At the hybrid DFT (HSE06) level, a tin atom occupying an arsenic lattice site in In6P5As (space group Pm) (1 in 4) shows a computed largest gap near EF of 0.710 eV and a computed ε(lowest unoccupied) − ε(highest occupied) of 0.000 eV.
At the DFT (PBEsol) level, LaYS2 (space group R-3m) shows an enthalpy of formation of -2.2 eV/atom.
At the DFT (LDA) level, a selenium atom occupying an oxygen lattice site in Sr4NiO6 (space group R-3c) (8.33% Se) (remark: doubtful: the moment doesn't fit the electron count, so bands are partly filled on this k-mesh) shows a total spin magnetic moment of the cell of 0.643 μB and a largest single-site spin moment (m_max) of 0.230 μB.
According to DFT (PBEsol), an indium atom occupying a molybdenum lattice site (site 1 of 2) in beta′-MoO3 (space group P21/c) (1 in 8) (remark: doubtful) has a total spin magnetic moment of the cell of 3 μB.
At the DFT (r2SCAN) level, the (11-20) facet of Sc4PdZnGa2 (space group R-3m) (4.7 Å film) shows a WF of 3.6 eV.
According to hybrid DFT (HSE06), a hydrogen atom occupying an oxygen lattice site in hexagonal ZrO (1 in 18) has a density of states within about 0.4 eV of the Fermi energy of 0.160 states/eV per atom.
At the GAM level, the (100) facet of ScTiTaO6 (space group P42nm) (7.1 Å film) shows a conduction band minimum below the vacuum level of 5.1 eV.
According to HISS, a bromine atom occupying an iodine lattice site (site 1 of 2) in a sheet of ZrI2 (1 in 24) (remark: doubtful: the step to a band edge, which was taken from another method's bands, may not hold here) has an IP of 4.5 eV.
According to hybrid DFT (HSE06), the (11-20) facet of PtPdNi2 (space group R3m) (4.0 Å film) has a computed band gap of 0.0 eV.
According to DFT (r2SCAN), the (110) facet of Rb2TiBr4I2 (space group C2/m) (12.4 Å film) has a surface formation energy of 0.1 J m-2.
According to vdW-DF3-opt1, ZnCd3Hg2S6 (space group P1) (remark: doubtful: it includes the strain energy of another functional's geometry) has a mixing energy relative to Cd2HgS3 and Zn2HgS3 in the Cmc21 structure of 3.429 meV atom⁻¹.
According to DFT (r2SCAN), ZrNi3Ge2 (space group P63/mmc) has a volume per atom of 14 Å³/atom.
According to DFT (PBEsol), rock salt YSb has a vL (polycrystal) of 4.376 km s⁻¹, a polycrystalline transverse sound velocity of 2.512 km s⁻¹ and a θD^el of 271.6 K.
At the DFT (PBEsol) level, the (100) facet of MoCo3Ni4 (space group I4/mmm) (3.5 Å film) (remark: doubtful) shows a surface formation energy of 2.7 J m-2.
At the mBEEF level, the (100) facet of CuAl2-type Ta2Ni (9.2 Å film) shows a density of states within about 0.2 eV of the Fermi energy of 1.065 states/eV per atom.
According to DFT (PBEsol), a (10-10) film of Y4PdZn2Al (about 7 Å thick ({211} on the underlying cubic axes), with Ga for the outermost Al) has a WF of 3.3 eV.
According to PET-OMAD-S (machine-learned potential), ordered PdAu6Al0.5In0.5 (space group Cmmm) has a polycrystalline transverse sound velocity of 1.288 km s⁻¹ and a θD^el of 170.5 K.
According to hybrid DFT (HSE06), Ta3NbZn12 (space group P-6m2) has a volume per atom of 16 Å³/atom.
According to hybrid DFT (HSE06), a hafnium atom occupying a zirconium lattice site (site 3 of 7) in Zr7TaC4N4 (space group Pm) (1 in 21) has a density of states within about 0.4 eV of the Fermi energy of 0.236 states/eV per atom.
At the DFT (r2SCAN) level, a neutral vacancy on the oxygen sublattice (site 1 of 3) in Sr2MnGe2O7 (space group P-421m) (48-atom cell, from the pure elements) shows an E_form of 3.7 eV.
According to DFT (PBEsol), a neutral silicon-on-palladium antisite defect in CoPdSi (space group P4/nmm) (24-atom cell) has a density of states within about 0.4 eV of the Fermi energy of 0.664 states/eV per atom.
At the r2SCAN+D3(BJ) level, a fluorine atom occupying an oxygen lattice site (site 3 of 3) in alpha-BaZrP2O8 (1 in 24) shows a total spin magnetic moment of the cell of 1 μB and a largest single-site spin moment (m_max) of 0.437 μB.
At the PET-OMat-S (machine-learned potential) level, SrLaAuGe (space group F-43m) shows a Voigt–Reuss–Hill shear modulus of 23.90 GPa, a Young's modulus (Voigt–Reuss–Hill average) of 61.69 GPa, a c11 of 90.19 GPa, a c12 of 28.64 GPa, a c44 of 20.16 GPa and a Poisson's ratio νH in the Hill approximation of 0.291.
According to vdW-DF-C09, the (110) facet of Rb2PdF3Br (space group Amm2) (9.0 Å film) (remark: doubtful: the cells may differ in a second way, such as a distortion that only some of them made, so their differences needn't come from the stated change) has a conduction band minimum below the vacuum level of 3.6 eV.
According to DFT (r2SCAN), Cs2IrOCl5 (space group Cmcm) has a computed largest gap near EF of 1.415 eV and a computed ε(lowest unoccupied) − ε(highest occupied) of 1.415 eV.
At the TM level, a neutral Ni vacancy (11-fold site) in Ta2Ni5 (space group C2/c) (28-atom cell, Ni-rich) (remark: doubtful: it includes the strain energy of another functional's geometry) shows an E_form of 2.0 eV.
According to hybrid DFT (HSE06), ZnCdTaN3 (space group C2/m) (remark: doubtful: it includes the strain energy of another functional's geometry) has an enthalpy of formation of -0.3 eV/atom.
At the DFT (r2SCAN) level, a neutral niobium self-interstitial in K2NbCl6 (space group P-3m1) (27-atom cell, from the pure elements) (remark: doubtful: it includes the strain energy of another functional's geometry) shows an E_form of 0.3 eV.
According to r2SCAN+D3(BJ), a sheet of Mo2S2SeTe (space group Pm) (2 layers) has a direction-averaged hole mass mh (harmonic mean) of 3.160 m_e.
According to r2SCAN+SOC, the (110) surface of La2IrPd (space group P4/mmm) (10.1 Å film) (remark: doubtful: it includes the strain energy of another functional's geometry) has a surface formation energy of 0.8 J m-2.
At the hybrid DFT (HSE06) level, the (010) facet of SrSnS2 (space group P21/m) (10.4 Å film) (remark: doubtful: it includes the strain energy of another functional's geometry) shows a surface formation energy of 0.6 J m-2.
According to N12-SX, the (100) surface of CaAlSiN3 (space group P21) (4.9 Å film) has a conduction band minimum below the vacuum level of 1.0 eV.